{"compound": "RuO2(ads) → RuO(ads) + O(ads) on Al-terminated RuAl(100)", "method": "optB88-vdW//rev-vdW-DF2", "remark": "the same calculation in rev-vdW-DF2 missed its lab check; an earlier saddle may be higher; only an estimate, as no saddle converged", "barrier height from the adsorbed reactant to the transition state [eV]": 0.47, "TS energy vs. gas-phase reactant [eV]": -5.97}
{"compound": "NbBr3(ads) → NbBr2(ads) + Br(ads) on Si-terminated NbSi2(10-12)", "method": "rev-vdW-DF2", "remark": "this method missed its lab check; the surface itself rearranges", "barrier height from the adsorbed reactant to the transition state [eV]": 0.36}
{"compound": "surface reaction CH3C(CH)NC(CH3)(O)O_ads → CH3C(CH)NC(CH3)O_ads + O_ads on single-crystal Cu(111)", "method": "optB88-vdW//rev-vdW-DF2", "remark": "the same calculation in rev-vdW-DF2 missed its lab check", "barrier height from the adsorbed reactant to the transition state [eV]": 0.17}
{"compound": "the reaction RhH(CO)3* → RhH(CO)2* + CO* on Rh(111)", "method": "optB88-vdW//rev-vdW-DF2", "remark": "the same calculation in rev-vdW-DF2 missed its lab check", "barrier height from the adsorbed reactant to the transition state [eV]": 0.19}
{"compound": "CH2NH(ads) → CHNH(ads) + H(ads) on Si-terminated CoSi2(111)", "method": "rev-vdW-DF2", "remark": "this method missed its lab check", "barrier height from the adsorbed reactant to the transition state [eV]": 0.97, "TS energy vs. gas-phase reactant [eV]": -0.66}
{"compound": "the reaction NH* → H* + N* on Ir(111) precovered with 7.8 NH per nm²", "system": "1.03 nm² cell", "method": "RPBE//rev-vdW-DF2", "barrier height from the adsorbed reactant to the transition state [eV]": 0.97, "reverse barrier referenced to the products adsorbed separately [eV]": 0.99, "ΔE_TS relative to the clean surface (gas-phase reference for both) [eV]": 1.17}
{"compound": "reaction Ru(dmbd)(CO)2* → Ru(CO)2* + dmbd* on Ru(10-11)", "system": "dmbd: 2,3-dimethylbutadiene", "method": "optB88-vdW//rev-vdW-DF2", "remark": "the same calculation in rev-vdW-DF2 missed its lab check; DFT didn't follow the whole path", "barrier height from the adsorbed reactant to the transition state [eV]": 0.83}
{"compound": "the reaction CH3CH(CH2)OH* → CH3C(CH2)OH* + H* on Ni(111)", "method": "r2SCAN+rVV10//rev-vdW-DF2", "remark": "the same calculation in rev-vdW-DF2 missed its lab check", "barrier height from the adsorbed reactant to the transition state [eV]": 0.29}
{"compound": "SiFI3(ads) → SiI3(ads) + F(ads) on Si-terminated RhSi(011) (MnP type, axes b < a < c)", "method": "rev-vdW-DF2", "remark": "this method missed its lab check; the path may rise further; only an estimate, as no saddle converged; a reactant or product has no intact minimum; further bonds break past the saddle", "barrier height from the adsorbed reactant to the transition state [eV]": 0.34, "TS energy vs. gas-phase reactant [eV]": -0.54}
{"compound": "the reaction NH2NH* → NHNH* + H* on N/Ti-terminated TiN(100)", "method": "rev-vdW-DF2", "remark": "this method missed its lab check", "barrier height from the adsorbed reactant to the transition state [eV]": 1.06}
{"compound": "bond-breaking step HCOOH* → HCOO* + H* on chlorine-precovered molybdenum (110), 8.9 Cl nm⁻²", "system": "1.12 nm² cell", "method": "optB88-vdW//rev-vdW-DF2", "remark": "the same calculation in rev-vdW-DF2 missed its lab check on clean surfaces' barriers; the layer rearranges into a higher form than its reference, and a lower one may exist", "barrier height from the adsorbed reactant to the transition state [eV]": 0.58, "reverse barrier referenced to the products adsorbed separately [eV]": 0.75}
{"compound": "reaction Mo((CH3)3CN)2(N(CH3)2)2* → Mo((CH3)3CN)2(CH3NCH2)(N(CH3)2)* + H* on Si-terminated tetragonal MoSi2(112)", "method": "rev-vdW-DF2", "remark": "this method missed its lab check; the surface itself rearranges; the barrier may be far too high, as the path may not begin at the reactant's lowest pose", "barrier height from the adsorbed reactant to the transition state [eV]": 1.36, "TS energy vs. gas-phase reactant [eV]": -1.72}